According to HSE06 hybrid DFT, KYW2O8(110) (C2/c, No. 15) (outermost layer O, subsurface 2 O, from the bulk band edges) has a valence band maximum below the vacuum level of 8.04 eV.
At the r²SCAN+rVV10 level, LaAgTeS(10-17) (R-3m, No. 166) (outermost layer S, subsurface Te, from the bulk band edges) shows a valence band maximum below the vacuum level of 5.41 eV.
According to HSE06 hybrid DFT, the (001) surface of angelellite (Fe4O3(AsO4)2) (outermost layer O, subsurface FeO, from the bulk band edges) has a valence band maximum below the vacuum level of 7.63 eV.
According to HSE06 hybrid DFT, the (10-10) surface of Y2O2(CN2) (P-3m1, No. 164) (outermost layer half a plane of CN2, subsurface YO, from the bulk band edges) has a valence band maximum below the vacuum level of 6.53 eV.
At the HSE06 hybrid DFT level, LaAs2(10-2) (P2_1/c, No. 14) (outermost layer As, subsurface LaAs, from the bulk band edges) shows a valence band maximum below the vacuum level of 4.49 eV.
At the HSE06 hybrid DFT level, the (101) surface of BaSr2GaO4F (I4/mcm) (ending in half a plane of O2F over Sr, from the bulk band edges) shows a valence band maximum below the vacuum level of 6.27 eV.
At the HSE06 hybrid DFT level, C10H8ClMnN3O2(100) (P-1, No. 2) (outermost layer 2 H, subsurface H, from the bulk band edges) shows a valence band maximum below the vacuum level of 5.63 eV.
At the HSE06 hybrid DFT level, Ba3BiRuIrO9(110) (Cc, No. 9) (outermost layer half a plane of Ba2Bi2, subsurface O, 2 O and 2 O, from the bulk band edges) shows a valence band maximum below the vacuum level of 3.63 eV.
According to r2SCAN meta-GGA, SrAlB3O7(110) (Cmme, No. 67) (outermost layer half a plane of BO, subsurface O, from the bulk band edges) has a valence band maximum below the vacuum level of 7.87 eV.
According to r2SCAN meta-GGA, La2Zn2O5(010) (Pnma, No. 62) (outermost layer half a plane of O, subsurface La, from the bulk band edges) has a valence band maximum below the vacuum level of 4.35 eV.
At the r²SCAN+rVV10 level, the (11-1) surface of V2Te9 (C2/c) (ending in Te over Te and Te, from the bulk band edges) shows a valence band maximum below the vacuum level of 4.67 eV.
At the r2SCAN meta-GGA level, the (11-20) surface of rhombohedral LaAlO3 (R-3c) (ending in 2 O over O, from the bulk band edges) shows a valence band maximum below the vacuum level of 6.76 eV.
According to r²SCAN+rVV10, Ga4SbAs3(110) (P-43m, No. 215) (outermost layer Ga2SbAs, subsurface Ga2As2, from the bulk band edges) has a valence band maximum below the vacuum level of 4.97 eV.
According to r2SCAN meta-GGA, ZnGa2SiAs4(110) (I-42m, No. 121) (outermost layer Ga2As2, subsurface ZnSiAs2, from the bulk band edges) has a valence band maximum below the vacuum level of 5.15 eV.
According to HSE06 hybrid DFT, InCrO4F(001) (C2/m, No. 12) (outermost layer F, subsurface InO2, from the bulk band edges) has a valence band maximum below the vacuum level of 10.42 eV.
According to r2SCAN meta-GGA, the (100) surface of Pb3ZrTi2O9 (Pmm2) (ending in Pb3O3 over ZrTi2O6, from the bulk band edges) has a valence band maximum below the vacuum level of 4.93 eV.
According to r2SCAN meta-GGA, Pb5Zr2Ti3O15(100) (Pmm2, No. 25) (outermost layer Pb5O5, subsurface Zr2Ti3O10, from the bulk band edges) has a valence band maximum below the vacuum level of 4.97 eV.
According to HSE06 hybrid DFT, SrHfO3(010) (Cmcm, No. 63) (outermost layer Sr2O2, subsurface O, from the bulk band edges) has a valence band maximum below the vacuum level of 5.09 eV.
According to HSE06 hybrid DFT, the (101) surface of SrCuV2O7 (Pnma) (ending in 2 O over Cu (out of CuV), V (out of CuV), 2 O and 2 O, from the bulk band edges) has a valence band maximum below the vacuum level of 8.96 eV.
At the r2SCAN meta-GGA level, the (10-10) surface of BaSr2O3 (P-3m1) (ending in O (out of SrO) over Sr (out of SrO) and BaO, from the bulk band edges) shows a valence band maximum below the vacuum level of 4.79 eV.
According to r2SCAN meta-GGA, TiGe2O6(110) (C2/c, No. 15) (outermost layer O, subsurface O and Ti, from the bulk band edges) has a valence band maximum below the vacuum level of 7.99 eV.
At the r²SCAN+rVV10 level, C3H12NNaO8P2(101) (P-1, No. 2) (outermost layer 2 H (out of H2O), subsurface O, Na, H2O, H, O (out of H2O) and H, from the bulk band edges) shows a valence band maximum below the vacuum level of 5.90 eV.
According to r2SCAN meta-GGA, MgCdS2(114) (P-4m2, No. 115) (outermost layer MgCdS2, subsurface MgCdS2, from the bulk band edges) has a valence band maximum below the vacuum level of 6.45 eV.
According to HSE06 hybrid DFT, Ni(OH)2(0001) (P-3m1, No. 164) (outermost layer H, subsurface O, from the bulk band edges) has a valence band maximum below the vacuum level of 4.17 eV.